Within HSE, Hg3ZnS4 [P3_121, trigonal] is found to have a calculated energy band gap of 1.4 eV.
2H-WS2 [P6_3/mmc, hexagonal] was studied in r2SCAN+rVV10, quasi-harmonic to first order, where its r²SCAN orientation-averaged coefficient of linear thermal expansion at 300 K equals 6.9 10⁻⁶/K, its average linear thermal expansion coefficient from 300 to 1000 K calculated with r2SCAN equals 7.5 10⁻⁶/K, its thermodynamic Gruneisen parameter γth at T = 300 K from the r2SCAN meta-GGA equals 0.43, its constant-volume thermal pressure coefficient at 300 K from the r2SCAN functional equals 0.82 MPa/K, its linear thermal expansion coefficient along the a axis at 300 K (r2SCAN) equals 5.6 10⁻⁶/K and its coefficient of thermal expansion αb in the b direction at 300 K calculated with r2SCAN equals 5.6 10⁻⁶/K.
PtO2 [Fd-3m, cubic] was studied in r²SCAN, where its net magnetic moment μ equals 0.0 Bohr magnetons per atom.
Heusler Fe2TiSn [Fm-3m] was studied in r2SCAN+rVV10, where its theoretical density equals 8.11 g cm⁻³, its formation energy ΔEcp relative to the most competing phases equals 60 meV per atom, its energy of cohesion equals 4.70 eV atom⁻¹ and its density of states at the Fermi level equals 0.56 per eV per atom.
Within r²SCAN, the MnCoZn2 (010) surface [Immm, orthorhombic] is found to have a work function of 4.6 eV.
K2Pt3HfS6 [R-3m, rhombohedral] was studied in optB86b-vdW, where its enthalpy of formation equals -1.0 eV atom⁻¹.
Within r2SCAN+rVV10, LiMg4Au3Al4O12 [C2/m, monoclinic] is found to have a V/N of 10 Å3/atom.
Al9O12(NO2)F2 [P-1, triclinic] was studied in HSE, where its calculated direct band gap equals 4.87 eV.